formula & system & functional & remark & core-level Ga 2p binding-energy shift (relative to its element's mean in the defect-free film) [eV] \\
\hline
Ga2O3 in the amorphous state & Ga atom (neighbours O at 1.93, 1.94, 2.00 and 2.05 Å; H at 1.65 Å; nearest metal Ga at 2.96 Å; 1.65 Å from the defect) at an O vacancy holding one H (charge +1; as H on metal; the missing O was bonded to 3 Ga; nearest metals Ga at 1.7 Å, Ga at 1.8 Å, Ga at 2.4 Å, Ga at 3.0 Å and Ga at 3.1 Å) & HSE06 ΔSCF on r2SCAN geometries & not checked against measurements; a learned potential made the glass; includes a lasting rearrangement of the glass; without the cell's charged background, about 0.2 eV higher per unit of positive charge & 0.23 \\
InGaZnO4 in a low-density amorphous state at 5.24 g/cm³ & Ga atom (neighbours O at 1.83, 1.84 and 1.95 Å; H at 1.59 Å; nearest metal Ga at 3.04 Å; 1.59 Å from the defect) at an O vacancy holding two H (charge +2; as one H on metal and a hydroxyl; the missing O was bonded to 2 Ga and 1 Zn; nearest metals Ga at 1.8 Å, Zn at 2.0 Å, Ga at 2.7 Å, Zn at 3.1 Å and Zn at 3.6 Å) & LAK ΔSCF on r2SCAN geometries & not checked against measurements; a learned potential made the glass; without the cell's charged background, about 0.2 eV higher per unit of positive charge & 0.33 \\